Computed values

Task: estimate the RPBE//rev-vdW-DF2 result for Al(CH₃)₃(a) + MoCl₅(a) → Al(CH₃)₃Cl(a) + MoCl₄(a) on a Mo(111) surface (remark: only an estimate, as no saddle converged; further bonds break past the saddle; the top lies below the separated reactants or products).
Answer: Ea relative to separately adsorbed reactants 0.49 eV